DFT results

According to r2SCAN+rVV10, Cs$_3$Ge$_2$Br$_7$ (space group I4/mmm) has an electron density-of-states effective mass of 0.84 m0, a 300 K effective density of conduction-band states N$_C$ of 1.9e+19 per cm³, a ΔE to next CB of 0.00 eV, a m$_h$ of 0.15 m0, an effective hole mass for density of states calculations of 0.43 m0 and a hole effective density of states (Nv) at 300 K of 7.1e+18 per cm³.

According to DFT (r2SCAN), Y$_2$CuAuO$_4$ (space group P$\bar{6}$m2) has an electron density-of-states effective mass of 1.4 m0, a 300 K effective density of conduction-band states N$_C$ of 4e+19 per cm³, a ΔE to next CB of 0.47 eV, a m$_h$ of 3.5 m0, an effective hole mass for density of states calculations of 7.5 m0 and a hole effective density of states (Nv) at 300 K of 5.2e+20 per cm³.

At the r2SCAN+rVV10 level, BaCeAgTe$_2$Se (space group Cmcm) shows an electron density-of-states effective mass of 0.77 m0, a 300 K effective density of conduction-band states N$_C$ of 1.7e+19 per cm³, an energy difference from the first conduction band to the next with the same spin of 0.13 eV, an effective hole mass for density of states calculations of 29 m0, a hole effective density of states (Nv) at 300 K of 3.9e+21 per cm³ and a ΔE to next VB (same spin) of 0.00 eV.

At the r2SCAN+rVV10 level, Rb2SmHoSe4 (space group P2/m) shows an electron density-of-states effective mass of 1.1 m0, a 300 K effective density of conduction-band states N$_C$ of 2.9e+19 per cm³, a ΔE to next CB of 0.02 eV, a m$_h$ of 0.71 m0, an effective hole mass for density of states calculations of 1.4 m0 and a hole effective density of states (Nv) at 300 K of 4.2e+19 per cm³.

According to DFT (r2SCAN), Gd2S3-type yttrium oxide has an electron density-of-states effective mass of 0.69 m0, a 300 K effective density of conduction-band states N$_C$ of 1.4e+19 per cm³, a ΔE to next CB of 0.49 eV, a m$_h$ of 2.6 m0, an effective hole mass for density of states calculations of 5.6 m0 and a hole effective density of states (Nv) at 300 K of 3.4e+20 per cm³.

At the r2SCAN+rVV10 level, Sn$_3$(P$_2$O$_7$)$_2$ (space group P$\bar{1}$) shows an electron density-of-states effective mass of 4.6 m0, a 300 K effective density of conduction-band states N$_C$ of 2.5e+20 per cm³, a ΔE to next CB of 1.00 eV, a m$_h$ of 3.1 m0, an effective hole mass for density of states calculations of 3.8 m0 and a hole effective density of states (Nv) at 300 K of 1.8e+20 per cm³.

At the r2SCAN+rVV10 level, MgZnSe2 (space group I-42d) shows an electron density-of-states effective mass of 0.18 m0, a 300 K effective density of conduction-band states N$_C$ of 1.9e+18 per cm³, a ΔE to next CB of 0.82 eV, a m$_h$ of 0.94 m0, an effective hole mass for density of states calculations of 2.5 m0 and a hole effective density of states (Nv) at 300 K of 9.7e+19 per cm³.

At the r2SCAN+rVV10 level, Cs4NpO5 (space group I4/m) shows an electron density-of-states effective mass of 0.90 m0, a 300 K effective density of conduction-band states N$_C$ of 2.1e+19 per cm³, an energy difference from the first conduction band to the next with the same spin of 0.15 eV, an effective hole mass for density of states calculations of 28 m0, a hole effective density of states (Nv) at 300 K of 3.6e+21 per cm³ and a ΔE to next VB (same spin) of 0.68 eV.

According to r2SCAN+U, CaMo(BO3)2 (space group C2/c) has an electron density-of-states effective mass of 9.4 m0, a 300 K effective density of conduction-band states N$_C$ of 7.2e+20 per cm³, an energy difference from the first conduction band to the next with the same spin of 1.13 eV, a m$_h$ of 9.8 m0, an effective hole mass for density of states calculations of 14 m0 and a hole effective density of states (Nv) at 300 K of 1.2e+21 per cm³.

At the DFT (r2SCAN) level, Eu$_2$H$_3$Cl (space group P$\bar{3}$m1) shows an electron density-of-states effective mass of 0.93 m0, a 300 K effective density of conduction-band states N$_C$ of 2.2e+19 per cm³, an energy difference from the first conduction band to the next with the same spin of 0.78 eV, a spin splitting between the conduction band edges of 0.36 eV, a m$_h$ of 0.19 m0 and an effective hole mass for density of states calculations of 0.18 m0.

According to r2SCAN+rVV10, BaYCuSe3 (space group P21/m) has an electron density-of-states effective mass of 1.3 m0, a 300 K effective density of conduction-band states N$_C$ of 3.7e+19 per cm³, a ΔE to next CB of 0.51 eV, a m$_h$ of 1.3 m0, an effective hole mass for density of states calculations of 2.8 m0 and a hole effective density of states (Nv) at 300 K of 1.1e+20 per cm³.

At the DFT (r2SCAN) level, CuPS3 (space group C2/m) shows an electron density-of-states effective mass of 1.0 m0, a 300 K effective density of conduction-band states N$_C$ of 2.6e+19 per cm³, a ΔE to next CB of 1.04 eV, a m$_h$ of 2.0 m0, an effective hole mass for density of states calculations of 3.2 m0 and a hole effective density of states (Nv) at 300 K of 1.5e+20 per cm³.

At the DFT (r2SCAN) level, cesium strontium fluoride (CsSrF$_3$) (space group R$\bar{3}$c) shows an electron density-of-states effective mass of 0.47 m0, a 300 K effective density of conduction-band states N$_C$ of 8.1e+18 per cm³, a ΔE to next CB of 1.28 eV, a m$_h$ of 6.8 m0, an effective hole mass for density of states calculations of 36 m0 and a hole effective density of states (Nv) at 300 K of 5.5e+21 per cm³.

According to r2SCAN+rVV10, C$_8$H$_{14}$Cl$_2$Cu$_2$N$_4$S$_2$ (space group P2$_1$/c) has an electron density-of-states effective mass of 15 m0, a 300 K effective density of conduction-band states N$_C$ of 1.4e+21 per cm³, a ΔE to next CB of 0.00 eV, a m$_h$ of 16 m0, an effective hole mass for density of states calculations of 17 m0 and a hole effective density of states (Nv) at 300 K of 1.8e+21 per cm³.

According to r2SCAN+rVV10, RaTe$_3$ (space group P$\bar{4}$2$_1$m) has an electron density-of-states effective mass of 1.0 m0, a 300 K effective density of conduction-band states N$_C$ of 2.5e+19 per cm³, a ΔE to next CB of 0.25 eV, a m$_h$ of 1.9 m0, an effective hole mass for density of states calculations of 6.8 m0 and a hole effective density of states (Nv) at 300 K of 4.4e+20 per cm³.

At the r2SCAN+rVV10 level, Ca$_2$Sb$_2$S$_5$ (space group P2$_1$/c) shows an electron density-of-states effective mass of 2.4 m0, a 300 K effective density of conduction-band states N$_C$ of 9.4e+19 per cm³, a ΔE to next CB of 0.00 eV, a m$_h$ of 0.44 m0, an effective hole mass for density of states calculations of 1.4 m0 and a hole effective density of states (Nv) at 300 K of 4.3e+19 per cm³.

According to r2SCAN+rVV10, MgHg2CdS4 (space group I-42m) has an electron density-of-states effective mass of 0.14 m0, a 300 K effective density of conduction-band states N$_C$ of 1.4e+18 per cm³, a ΔE to next CB of 2.73 eV, a m$_h$ of 0.88 m0, an effective hole mass for density of states calculations of 1.7 m0 and a hole effective density of states (Nv) at 300 K of 5.3e+19 per cm³.

According to r2SCAN+rVV10, Na$_4$UPu$_3$Se$_8$ (space group R$\bar{3}$m) has an electron density-of-states effective mass of 7.7 m0, a 300 K effective density of conduction-band states N$_C$ of 5.3e+20 per cm³, an energy difference from the first conduction band to the next with the same spin of 0.00 eV, a spin splitting between the conduction band edges of 0.96 eV, a m$_h$ of 6.1 m0 and an effective hole mass for density of states calculations of 5.4 m0.

According to r2SCAN+U, BaCoCr$_2$O$_8$ (space group C2/m) has an electron density-of-states effective mass of 1.2 m0, a 300 K effective density of conduction-band states N$_C$ of 3.5e+19 per cm³, an energy difference from the first conduction band to the next with the same spin of 0.38 eV, a spin splitting between the conduction band edges of 0.33 eV, a m$_h$ of 3.0 m0 and an effective hole mass for density of states calculations of 2.1 m0.

According to r2SCAN+rVV10, Rb$_4$Sm$_3$PuS$_8$ (space group R$\bar{3}$m) has an electron density-of-states effective mass of 8.7 m0, a 300 K effective density of conduction-band states N$_C$ of 6.5e+20 per cm³, an energy difference from the first conduction band to the next with the same spin of 0.03 eV, a spin splitting between the conduction band edges of 0.34 eV, an effective hole mass for density of states calculations of 12 m0 and a hole effective density of states (Nv) at 300 K of 1.1e+21 per cm³.

According to r2SCAN+rVV10, Bi3InSn2Se8 (space group C2/m) has an electron density-of-states effective mass of 0.40 m0, a 300 K effective density of conduction-band states N$_C$ of 6.2e+18 per cm³, a ΔE to next CB of 0.58 eV, a m$_h$ of 0.78 m0, an effective hole mass for density of states calculations of 1.2 m0 and a hole effective density of states (Nv) at 300 K of 3.3e+19 per cm³.

At the r2SCAN+rVV10 level, Ag(HF$_2$)$_2$F$_2$ (space group C2/m) shows an electron density-of-states effective mass of 33 m0, a 300 K effective density of conduction-band states N$_C$ of 4.7e+21 per cm³, an energy difference from the first conduction band to the next with the same spin of 0.33 eV, a m$_h$ of 5.0 m0, an in-plane hole effective mass of 5.2 m0 and an effective hole mass for density of states calculations of 7.4 m0.

At the r2SCAN+rVV10 level, Rb$_4$GaCl$_5$ (space group I4) shows an electron density-of-states effective mass of 5.7 m0, a 300 K effective density of conduction-band states N$_C$ of 3.4e+20 per cm³, a ΔE to next CB of 0.20 eV, a m$_h$ of 2.1 m0, an effective hole mass for density of states calculations of 5.9 m0 and a hole effective density of states (Nv) at 300 K of 3.6e+20 per cm³.

At the r2SCAN+rVV10 level, NaCaBiCl$_6$ (space group P$\bar{3}$1c) shows an electron density-of-states effective mass of 3.0 m0, a 300 K effective density of conduction-band states N$_C$ of 1.3e+20 per cm³, a ΔE to next CB of 0.00 eV, a m$_h$ of 11 m0, an effective hole mass for density of states calculations of 18 m0 and a hole effective density of states (Nv) at 300 K of 1.9e+21 per cm³.